| compound | case | functional | remark | result |
|---|---|---|---|---|
| substrate-free alpha-Ga2O3 film (R-3c corundum) with (01-12) orientation and 8 layers of cations | indexed on a 5.0 × 5.0 × 13.4 Å cell, with 3 H2O taken up on each face per 27 Å² cell | one-shot HSE06 on r2SCAN+rVV10 orbitals and geometries | not checked against measurements; some molecules are loosely bound and turn easily; sensitive to the arrangement of H; the k-mesh can miss a band edge | EA (bulk band edge, mean of both faces) 4.50 eV |
| H2 adsorbed on Rh(111) precovered with 13.9 H per nm² | 1.01 nm² cell | RPBE//rev-vdW-DF2 | the same calculation in rev-vdW-DF2 missed its lab check on clean surfaces; it may split as it lands | shift in adsorption energy vs. the clean surface (positive if weaker) 0.30 eV |